{"formula": "Ti5C2N3", "sg": "No. 12", "case": "neutral nitrogen-site vacancy (site 2 of 2), 30-atom cell", "xc": "PBEsol", "mean radial displacement of the defect's first coordination shell (positive outward) [Å]": 0.088, "largest host-atom relaxation distance [Å]": 0.105}
{"formula": "AlGa3Sb2As2", "sg": "No. 42", "xc": "PBE", "computed VBM–CBM gap [eV]": 0.0}
{"formula": "wolframite-type ScNbO4", "sg": "P2/c", "case": "(001) surface, 7.6 Å film", "xc": "r²SCAN", "EA [eV]": 3.6}
{"formula": "InGaSSe", "sg": "No. 160", "case": "2D sheet, 1 layer", "xc": "r2SCAN+D3(BJ)", "cleaving energy [J m-2]": 0.2}
{"formula": "zinc-blende AlP", "sg": "No. 216", "xc": "PBEsol+D3(BJ)", "highest Γ-point phonon frequency of the simulation cell [cm⁻¹]": 448.9}
{"formula": "Sn", "sg": "Ia-3", "case": "(110) surface, 5.6 Å film, hydrogen-capped", "xc": "vdW-DF2", "ionization potential [eV]": 5.0}
{"formula": "PdNiSi2", "sg": "P21/m", "case": "(001) surface, 11.7 Å film", "xc": "PBEsol", "surface energy σ [J m-2]": 1.9}
{"formula": "Pt2Al3 (10-10)", "sg": "No. 164", "case": "14.6 Å film", "xc": "rSCAN", "remark": "doubtful: it includes the strain energy of another functional's geometry", "surface energy σ [J m-2]": 2.0}
{"formula": "K2MgH2F2", "sg": "No. 139", "xc": "PBEsol", "unit-cell parameter a [Å]": 4.023, "cell parameter along the c axis [Å]": 13.31, "theoretical density [g cm⁻³]": 2.196, "mean nearest-neighbour distance [Å]": 2.216, "shortest interatomic distance d_min [Å]": 1.998}
{"formula": "SrFe2As2", "sg": "No. 139", "case": "neutral arsenic-on-iron antisite, 25-atom cell", "xc": "r2SCAN+rVV10", "density of states N(E) averaged over approximately EF ± 0.4 eV [states/eV per atom]": 0.683, "spin polarization near EF [%]": -37.11, "total spin moment per cell [Bohr magnetons]": 22.52, "maximum local spin moment [Bohr magnetons]": 2.654}
{"formula": "HfZrN2", "sg": "No. 187", "xc": "PBE", "elastic tensor component C33 [GPa]": 530.4, "elastic tensor component C44 [GPa]": 121.2, "νH": 0.244, "polycrystalline longitudinal elastic wave velocity vl [km s⁻¹]": 6.692, "speed of sound (shear waves, polycrystal) [km s⁻¹]": 3.892, "Debye temperature (elastic) [K]": 562.9}
{"formula": "Mg3Al2O6", "sg": "No. 160", "case": "neutral magnesium-site vacancy (site 2 of 3), 44-atom cell, from the pure elements", "xc": "SevenNet-0 (machine-learned potential)", "defect formation energy [eV]": 7.6}
{"formula": "TiSn2Se6", "case": "indium replacing tin in a sheet, 1 in 6", "xc": "r²SCAN", "electron work function [eV]": 6.2}
{"formula": "B1 NbC", "xc": "PBEsol", "density of states N(E) averaged over approximately EF ± 0.4 eV [states/eV per atom]": 0.375}
{"formula": "VPtSi (110)", "sg": "No. 216", "case": "8.2 Å film", "xc": "PBEsol", "surface energy σ [J m-2]": 1.9}
{"formula": "SbP2", "sg": "P21/m", "xc": "LDA", "E_f [eV/atom]": 0.2}
{"formula": "CrNbS4", "case": "sheet", "xc": "HSEsol", "maximum local spin moment [Bohr magnetons]": 2.873}
{"formula": "WMoSi4 (110)", "sg": "No. 67", "case": "7.8 Å film", "xc": "PBE", "electron work function [eV]": 4.8}
{"formula": "SnGe3", "sg": "P3m1", "case": "Sb substituting for Ge (next to 1 Ge and 3 Sn), 1 in 27", "xc": "PBEsol", "unit-cell parameter a [Å]": 4.184, "cell parameter along the c axis [Å]": 6.888, "doped-site bond distance d_avg, averaged over the 4 nearest neighbours [Å]": 2.752, "atomic volume change ΔΩ/Ω0 [%]": 1.673}
{"formula": "ST12 Ge (001)", "case": "7.2 Å film, hydrogen-capped", "xc": "PBE", "ionization potential [eV]": 5.2}
{"formula": "InAlPAs", "sg": "Pmm2", "xc": "PBE", "unit-cell parameter a [Å]": 4.107, "lattice constant b [Å]": 4.137, "cell parameter along the c axis [Å]": 5.846}
{"formula": "Hf3ZrSe8", "sg": "No. 12", "case": "2D sheet, 2 layers", "xc": "r2SCAN+rVV10", "ionization potential [eV]": 5.9}
{"formula": "OsSbSe", "sg": "No. 14", "xc": "PBE", "remark": "doubtful: it includes the strain energy of another functional's geometry", "E_f [eV/atom]": -0.1}
{"formula": "SiO2", "sg": "C2", "case": "Ag substituting for Si (site 2 of 3), 1 in 8", "xc": "r2SCAN+D4", "total spin moment per cell [Bohr magnetons]": 1, "maximum local spin moment [Bohr magnetons]": 0.207}
{"formula": "Mg3Sb2", "sg": "P-3m1", "case": "neutral Mg vacancy (6-fold site), 30-atom cell", "xc": "PBE", "mean radial displacement of the defect's first coordination shell (positive outward) [Å]": 0.059, "largest host-atom relaxation distance [Å]": 0.111}
{"formula": "PdAu", "sg": "No. 166", "case": "neutral oxygen interstitial, 32-atom cell, Pd-rich", "xc": "PBE+rVV10L", "remark": "doubtful: it includes the strain energy of another functional's geometry", "defect formation energy [eV]": 0.9}
{"formula": "Ga2AlP3 (010)", "sg": "No. 44", "case": "11.7 Å film", "xc": "LDA", "EA [eV]": 4.6}
{"formula": "TiVO4 (100)", "sg": "No. 65", "case": "6.5 Å film", "xc": "PBE", "maximum local spin moment [Bohr magnetons]": 0.960}
{"formula": "TiMo3Fe8", "sg": "No. 156", "xc": "PBEsol", "remark": "doubtful: it includes the strain energy of another functional's geometry", "E_f [eV/atom]": 0.0}
{"formula": "4Ha-NbSe2", "case": "2D sheet, 2 layers", "xc": "LDA", "density of states N(E) averaged over approximately EF ± 0.2 eV [states/eV per atom]": 0.862}
{"formula": "AlW2 (001)", "sg": "No. 69", "case": "13.1 Å film", "xc": "BLYP", "electron work function [eV]": 4.8}
{"formula": "AuInTe2", "sg": "No. 160", "xc": "PET-OMat-S (machine-learned potential)", "remark": "without LO-TO splitting", "highest optical phonon frequency at Γ [cm⁻¹]": 165}